Simulation summary

Formula; Case; Theory; Remark; Result
alpha-cristobalite SiO₂ (101) surface, single silanol coverage 4.9 /nm²; "reaction O-SiMe2(OMe)* + O3 → O-SiMe(OMe)(OOOMe)* (oxidant's insertion; following O-H* + SiMe2(OMe)2 → O-SiMe2(OMe)* + MeOH; the grafted Si is bonded to one O of the surface), A = 1.63 nm² per surface cell"; r2SCAN+rVV10; "not checked against measurements; a lower path may exist; one determinant describes ozone poorly"; "barrier height referenced to the adsorbed state 0.98 eV; E_TS relative to separated reactants 0.65 eV; backward reaction barrier 3.71 eV; energetic span δE, max(E_j − E_i) with state j after state i 0.98 eV"
dimerized Si(100)-(2×1) with one terminal Si-H bond per dimer atom; "etch step (*Si)2(*SiH)SiF + HF(g) + H2O(g) → (*Si)(*SiH)SiF2 + *SiH + H2O(g) (HF breaking the Si-Si back bond, with H2O as the proton's relay; doped with As; As in place of a subsurface Si, two bonds from the site), simulation cell of 1.18 nm²"; rev-vdW-DF2//r2SCAN+rVV10; "r2SCAN+rVV10 missed its lab check on barriers; a lower path may exist; a state is metallic, and so sensitive to the k-mesh; for very heavy doping, and the dopant's effect is uncertain by about 0.1 eV"; "E_act (adsorbed reactants → TS) 1.25 eV; TS energy relative to isolated reactants 0.37 eV; reverse barrier from the adsorbed products 1.39 eV"
β-Si3N4(0001) with 6.0 NH2 and 6.0 NH per nm²; reaction N-H* + NiCp2 → N-Ni(C5H5)* + CpH (first ligand exchange), 1.50 nm² cell; r2SCAN+rVV10; "this method missed its lab check on barriers; a second program differs on some of this step's energies"; "barrier height referenced to the adsorbed state 1.78 eV; E_TS relative to separated reactants 1.27 eV; reverse barrier from the adsorbed products 0.64 eV; overall barrier height, largest energy difference between any state and a later, higher one, counting desorption 1.78 eV"
2×1-reconstructed Ge(100) with each dimer atom terminated by one H; reaction Ge-H* + GaMe3 → Ge-GaMe2* + CH4 (ligand exchange on a hydrogen-ended surface), A = 1.28 nm² per surface cell; ωB97M-V//r2SCAN+rVV10; not checked against measurements; "barrier height referenced to the adsorbed state 1.21 eV; E_TS relative to separated reactants 0.65 eV; reverse barrier from the adsorbed products 1.89 eV; overall barrier height, largest energy difference between any state and a later, higher one, counting desorption 1.21 eV"